[PBEsol] MgCd2Hg3Te6 (P3m1, #156), neutral Te vacancy (next to 3 Hg and 1 Mg), 36-atom supercell, elemental reference states: ΔEf = 1.4 eV
[revPBE] TiSi2-type titanium digermanide, (001) surface plane, 6.6 Å thick: density of states within about 0.2 eV of the Fermi energy = 1.036 states/eV per atom
[r2SCAN] AlBP2 (P3m1, #156), Ge replacing B (site 3 of 3), substituted fraction x = 1/9: substitutional energy = 0.3 eV
[RPBE] monoclinic zirconia, (001) surface plane, 10.4 Å thick: electron affinity = 3.2 eV [lab value: ZrO2 (phase not stated): electron affinity 2.07 eV]